First-principles data

Calculations on a sheet of PbSe (two layers, parallel, Pb over Se) with rev-vdW-DF2 (remark: doubtful) yield a valence band maximum below the vacuum level of 6.42 eV.

Calculations on a sheet of Al2SeS (two layers, parallel, Se over a hollow) with r2SCAN+D3(BJ) yield a valence band maximum below the vacuum level of 6.00 eV.

Calculations on a sheet of InS (two layers, parallel, S over S) with BLYP yield a valence band maximum below the vacuum level of 5.98 eV.

Calculations on a nanosheet of bismuth selenide Bi₂Se₃ (two monolayers in the same orientation, selenium above selenium) with HSE06 yield a valence band maximum below the vacuum level of 6.04 eV.

Calculations on a nanosheet of tungsten telluride WTe₂ (2L, θ = 180°, Te atop W) with rev-vdW-DF2 yield a valence band maximum below the vacuum level of 4.86 eV.

Calculations on a nanosheet of Bi₂SeTe₂ (parallel-stacked bilayer, Te on top of Se) with MS2 (remark: doubtful) yield a valence band maximum below the vacuum level of 5.87 eV.

With SCAN, we obtain for a sheet of PbI2 (two layers, parallel, I over a deeper I) a valence band maximum below the vacuum level of 6.60 eV.

With r2SCAN+rVV10, we obtain for a nanosheet of SrPbPI (parallel-stacked bilayer, Pb on top of Sr) (remark: doubtful: the k-points may have missed a band edge, or a crossing of bands) a valence band maximum below the vacuum level of 6.30 eV.

Calculations on a sheet of GeSb2Te4 with rev-vdW-DF2 (remark: doubtful) yield a valence band maximum below the vacuum level of 4.76 eV.

Calculations on a nanosheet of GeSb₂Se₄ with rev-vdW-DF2 (remark: doubtful) yield a valence band maximum below the vacuum level of 5.05 eV.

With PBEsol, we obtain for a nanosheet of SnSiCS (parallel-stacked bilayer, Sn on top of S) (remark: doubtful) a valence band maximum below the vacuum level of 3.73 eV.

Calculations on a sheet of ZrSeTe (two layers, parallel, Te over a hollow) with LDA (remark: doubtful: the smearing may have much effect on the result) yield a valence band maximum below the vacuum level of 5.61 eV.

Calculations on a nanosheet of PtSSe (two monolayers in the same orientation, selenium above selenium) with PBE+D3(BJ) (remark: doubtful) yield a valence band maximum below the vacuum level of 5.67 eV.

With optB88-vdW, we obtain for a nanosheet of tin sulfide SnS₂ (two stacked monolayers, same orientation, sulfur above deeper-lying sulfur) a valence band maximum below the vacuum level of 6.93 eV.

With SCAN, we obtain for a nanosheet of tungsten sulfide WS₂ a valence band maximum below the vacuum level of 5.89 eV.

Calculations on a sheet of WSSe (two layers, turned 180°, S over W) with HSE06@PBE (remark: doubtful) yield a valence band maximum below the vacuum level of 4.50 eV.

With RPBE+D3(BJ), we obtain for a sheet of InTe (two layers, turned 180°, Te over Te) a valence band maximum below the vacuum level of 5.14 eV.

With HSE06, we obtain for a sheet of Y2Te2Se a valence band maximum below the vacuum level of 6.25 eV.

With HSE03, we obtain for a nanosheet of WSeTe (bilayer, parallel stacking, Se above a hollow site) (remark: doubtful) a valence band maximum below the vacuum level of 4.17 eV.

With r2SCAN+rVV10, we obtain for a nanosheet of SbBiSeTe₂ (parallel-stacked bilayer, Te on top of Se) (remark: doubtful) a valence band maximum below the vacuum level of 5.10 eV.

Calculations on a sheet of ZrNBr (two layers, turned 180°, Br over N) with LDA yield a valence band maximum below the vacuum level of 6.43 eV.

Calculations on a nanosheet of ordered InSe₀.₅S₀.₅ (bilayer, parallel stacking, S above a hollow site) with PBE+D3(BJ) (remark: doubtful) yield a valence band maximum below the vacuum level of 5.68 eV.

With PBE+D3(BJ), we obtain for a nanosheet of ordered AlTe₀.₅Se₀.₅ (parallel-stacked bilayer, Se on top of Te) (remark: doubtful) a valence band maximum below the vacuum level of 5.00 eV.

With LDA, we obtain for a nanosheet of gallium selenide GaSe (two monolayers in the same orientation, selenium above selenium) a valence band maximum below the vacuum level of 5.80 eV.

With r2SCAN+D3(BJ), we obtain for a nanosheet of bismuth telluride Bi₂Te₃ (double layer, interlayer rotation 180°, Te–Te eclipsed across the interface) a valence band maximum below the vacuum level of 5.32 eV.

With HSE06, we obtain for a nanosheet of Sb₂Te₃ a valence band maximum below the vacuum level of 5.12 eV.

With PBE+D3, we obtain for a nanosheet of BiSbSTe₂ (2L, θ = 180°, Te atop Sb) (remark: doubtful) a valence band maximum below the vacuum level of 4.91 eV.

Calculations on a sheet of GaS (two layers, parallel, S over Ga) with optB88-vdW yield a valence band maximum below the vacuum level of 5.97 eV.

Calculations on a sheet of InSe (two layers, parallel, Se over a hollow) with PBE+D3(BJ) yield a valence band maximum below the vacuum level of 5.63 eV.

Calculations on a sheet of Bi2SSe2 (two layers, parallel, Se over Se) with PBEsol+D3(BJ) yield a valence band maximum below the vacuum level of 5.58 eV.

With HSEsol, we obtain for a nanosheet of BiSbSe₂Te (2L, θ = 180°, Se atop Sb) (remark: doubtful) a valence band maximum below the vacuum level of 5.62 eV.

Calculations on a sheet of InGaS2 (two layers, parallel, S over In) with r2SCAN+D3(BJ) (remark: doubtful) yield a valence band maximum below the vacuum level of 6.64 eV.